Calculated properties

When a Mo atom (bonded to O and 4 Cl, and to Si and Co of the surface) of intact adsorbed MoOCl4 on bare CoSi2(111), ending in a Si-Co-Si trilayer (coverage 0.91 per nm²) is calculated with r2SCAN ΔSCF on r2SCAN+rVV10 geometries (remark: not checked against measurements; partly dissociated, with a bond stretched by over 18%; at best metastable, as a reacted form is lower; about the mean of a spin-split line; less sure for a transition metal in a compound), the core-level Mo 3d5/2 binding-energy shift (relative to Mo bonded to O and 4 Cl in gaseous MoOCl4, after adding the adsorbate-free surface's work function) is -6.33 eV, the initial-state part of the Mo 3d5/2 shift (relative to Mo bonded to O and 4 Cl in gaseous MoOCl4, after adding the adsorbate-free surface's work function) is -2.94 eV and the final-state (screening) part of the Mo 3d5/2 shift (relative to Mo bonded to O and 4 Cl in gaseous MoOCl4, after adding the adsorbate-free surface's work function) is -3.39 eV.

When a Mo atom (bonded to 4 N, and to Ru of the surface) of intact adsorbed Mo(NtBu)2(NMe2)2 on pristine Ru(0001) (surface coverage 0.63 nm⁻²) is calculated with r2SCAN ΔSCF on r2SCAN+rVV10 geometries (remark: not checked against measurements; partly dissociated, with a bond stretched by over 18%; less sure for a transition metal in a compound), the core-level Mo 3d5/2 binding-energy shift (relative to Mo bonded to 4 N in gaseous Mo(NtBu)2(NMe2)2, after adding the adsorbate-free surface's work function) is -1.32 eV, the initial-state part of the Mo 3d5/2 shift (relative to Mo bonded to 4 N in gaseous Mo(NtBu)2(NMe2)2, after adding the adsorbate-free surface's work function) is 1.49 eV and the final-state (screening) part of the Mo 3d5/2 shift (relative to Mo bonded to 4 N in gaseous Mo(NtBu)2(NMe2)2, after adding the adsorbate-free surface's work function) is -2.81 eV.

When a Mo atom (in F6Mo; bonded to 6 F, and to O of the surface) of reacted MoF6 (split into F5MoO (with O from the slab, on Ga) and F (on Ga)) on OH-covered β-Ga2O3(010) (terminal hydroxyl density 5.8 nm⁻², bridging hydroxyl density 5.8 nm⁻²) (surface coverage 0.73 nm⁻²) is calculated with HSE06 ΔSCF on r2SCAN+rVV10 geometries (remark: not checked against measurements; other products may be lower; less sure, as electrons probably drifted into a level that the hole pulls down; less sure for a transition metal in a compound), the core-level Mo 3d5/2 binding-energy shift (relative to Mo bonded to 6 F in gaseous MoF6) is -4.43 eV.

When a Mo atom (bonded to 2 O and 2 Cl, and to O of the surface) of intact adsorbed MoO2Cl2 on hydroxylated MgO(111) surface with 13.1 bridging OH groups per nm² (surface coverage 1.09 nm⁻²) is calculated with r2SCAN ΔSCF on r2SCAN+rVV10 geometries (remark: not checked against measurements; a bond of the surface opens; less sure, as electrons probably drifted into a level that the hole pulls down; less sure for a transition metal in a compound), the core-level Mo 3d5/2 binding-energy shift (relative to Mo bonded to 2 O and 2 Cl in gaseous MoO2Cl2) is -4.42 eV and the final-state (screening) part of the Mo 3d5/2 shift (relative to Mo bonded to 2 O and 2 Cl in gaseous MoO2Cl2) is -1.99 eV.